Calculated properties

Calculations on a 6-atom Ir cluster on bare TiN(111), ending in Ti (unreacted with the surface) with PBEsol (remark: the same calculation in r2SCAN+rVV10 missed its lab check; a larger cell may hold a lower, longer shape; the slab's magnetism may be an artefact) yield an energy of the heaped or upright form less the flat-lying form of 3.83 eV.
Calculations on 4-atom Cu cluster supported on α-cristobalite SiO2(101) with a single-silanol density of 4.9 nm⁻² (prior to any reaction with the substrate) with r2SCAN+rVV10 (remark: this method missed its lab check; the flat form isn't level) yield an energy of the heaped or upright form less the flat-lying form of 0.15 eV.